r2SCAN run on Mg2NiIr5B2 in P4/mbm, (110) surface, ending in half a plane of Ni over MgIr2 finished: site-projected magnetic moment of the outermost Ni atoms = 1.14 Bohr magnetons
r2SCAN run on CuSnF₆(101̄) surface in P1̄, terminated by half a layer of F over 2 F and CuSn finished: site-projected magnetic moment of the outermost Cu atoms = 0.79 Bohr magnetons
r2SCAN run on Eu₂GeB₂O₈(110) surface in Pbcn, terminated by O (out of GeO₂) over GeO (out of GeO₂) and BO finished: site-projected magnetic moment of the outermost Eu atoms = 6.01 Bohr magnetons
r2SCAN run on FeGa₂Se₄(001) surface in P4̄2m, terminated by half a layer of Fe over 2 Se finished: site-projected magnetic moment of the outermost Fe atoms = 3.15 Bohr magnetons
r2SCAN run on YbSe₂(100) surface in P4/nmm, terminated by YbSe₂ over YbSe₂ finished: site-projected magnetic moment of the outermost Yb atoms = 0.44 Bohr magnetons
r2SCAN run on FeCo6Al5 in Cmmm, (021) surface, ending in half a plane of Al over Co, Al, Co, Al, Co and Fe finished: site-projected magnetic moment of the outermost Fe atoms = 2.96 Bohr magnetons
r2SCAN run on CuWO₄(100) surface in P1̄, terminated by O over O, CuW, O, O and O finished: site-projected magnetic moment of the outermost Cu atoms = 0.68 Bohr magnetons
r2SCAN run on Fe5Ga3 in Cmmm, (110) surface, ending in half a plane of FeGa over FeGa and 2 Fe finished: site-projected magnetic moment of the outermost Fe atoms = 2.88 Bohr magnetons
r2SCAN run on Gd₆IrO₁₂(101̄1) surface in R3̄, terminated by O over O and Gd finished: site-projected magnetic moment of the outermost Gd atoms = 6.74 Bohr magnetons, site-projected magnetic moment of the outermost Ir atoms = 1.14 Bohr magnetons
r2SCAN run on GdPtSb in F-43m, (110) surface, ending in GdPtSb over GdPtSb finished: site-projected magnetic moment of the outermost Gd atoms = 7.05 Bohr magnetons
r2SCAN run on Co₃Ge₄(201̄) surface in C2/m, terminated by Ge over Ge and Co finished: site-projected magnetic moment of the outermost Co atoms = 1.30 Bohr magnetons
r2SCAN run on Fe3S in I-4, (100) surface, ending in Fe over S, Fe, Fe and Fe finished: site-projected magnetic moment of the outermost Fe atoms = 2.95 Bohr magnetons
r2SCAN run on Co₃Ga₂Ge₂(001) surface in Immm, terminated by half a layer of Co over Ga finished: site-projected magnetic moment of the outermost Co atoms = 1.21 Bohr magnetons
r2SCAN+rVV10 run on NaCl-type GdTe(110) surface, terminated by GdTe over GdTe finished: site-projected magnetic moment of the outermost Gd atoms = 7.17 Bohr magnetons
r2SCAN run on EuRh₂P₂(101) surface in I4/mmm, terminated by half a layer of Eu over Rh finished: site-projected magnetic moment of the outermost Eu atoms = 6.80 Bohr magnetons
r2SCAN run on Co₂₃B₆(111) surface in Fm3̄m, terminated by 3 Co over 3 Co and 3 B finished: site-projected magnetic moment of the outermost Co atoms = 1.78 Bohr magnetons